Computed values

When ZnIn2Se4 (space group I-4) is calculated with r2SCAN, the K_0 is 35 GPa.